Calculated properties

Within PBE+D3(BJ), a Zn dopant on a Ga site (site 2 of 4) in ordered GaSe$_{0.75}$S$_{0.25}$ (P3m1) (1 out of 16) (remark: doubtful: the moment doesn't fit the electron count, so bands are partly filled on this k-mesh) is found to have a theoretical widest gap near the Fermi level of 0.737 eV and a theoretical gap between filled and empty levels of 0.000 eV.